Computed values

| Formula | Space group | Theory | Cohesive energy by AFQMC [eV per atom] | Share of the cohesive energy that comes from correlation [%] | experiment |
|---|---|---|---|---|---|
| wurtzite-derived Mg2SbN3 | - | AFQMC on cohesion (with the RPA's size correction) | 3.95 | 52.9 | - |
| NaMgBO3 | C2/c | AFQMC on cohesion (with the RPA's size correction) | 5.501 | 29 | - |
| CaAg2S2 | P-3m1 | AFQMC on cohesion (with the RPA's size correction) | 3.70 | 40 | - |
| K2P | R-3m | AFQMC on cohesion (with the RPA's size correction) | 2.096 | 59 | - |
| Ba3Sn2O7 | I4/mmm | AFQMC on cohesion (with the RPA's size correction) | 5.209 | 40 | - |
| CsNbN2 | Fd-3m | AFQMC on cohesion (with the RPA's size correction) | 5.32 | 53 | - |
| CaBeSi2As4 | I-4 | AFQMC on cohesion (with the RPA's size correction) | 3.60 | 46 | - |
| cubic KAlO2 | - | AFQMC on cohesion (with the RPA's size correction) | 5.26 | 30.7 | - |
| Ag2GaBO4 | I-4 | AFQMC on cohesion (with the RPA's size correction) | 4.725 | 39 | - |
| Na2ZnS2 | Ibam | AFQMC on cohesion (with the RPA's size correction) | 3.12 | 35 | - |
| GaAs | - | AFQMC on cohesion (with the RPA's size correction) | 3.40 | 49 | cohesive energy 146 kcal/mol |
| SrH(OH) | P4/nmm | AFQMC on cohesion (with the RPA's size correction) | 3.78 | 31 | - |
| PbSb2O6-type SrSb2O6 | P-31m | AFQMC on cohesion (with the RPA's size correction) | 4.70 | 47.3 | - |
| AlSbO4 | I-4 | AFQMC on cohesion (with the RPA's size correction) | 4.95 | 40.5 | - |
| BaAgP | P63/mmc | AFQMC on cohesion (with the RPA's size correction) | 3.52 | 50 | - |
| LiSiON | Pca2_1 | AFQMC on cohesion (with the RPA's size correction) | 5.57 | 33 | - |
| Sc2GeTe4 | C2/m | AFQMC on cohesion (with the RPA's size correction) | 4.003 | 47 | - |
| YScO2(O2) | Cm | AFQMC on cohesion (with the RPA's size correction) | 6.349 | 34 | - |
| In2SnTe | I-42d | AFQMC on cohesion (with the RPA's size correction) | 2.94 | 47.9 | - |
| ordered Mg0.8Zn0.2O | C2/m | AFQMC on cohesion (with the RPA's size correction) | 4.88 | 32 | - |
| Sr5CaO6 | C2/m | AFQMC on cohesion (with the RPA's size correction) | 5.26 | 35.8 | - |
| Tl2BaTe2 | R-3m | AFQMC on cohesion (with the RPA's size correction) | 3.259 | 42 | - |
| rocksalt PbS | - | AFQMC on cohesion (with the RPA's size correction) | 3.776 | 55 | cohesive energy 570 kJ/mol (heats of formation) |
| K4ZnAs2 | R-3m | AFQMC on cohesion (with the RPA's size correction) | 2.04 | 50.9 | - |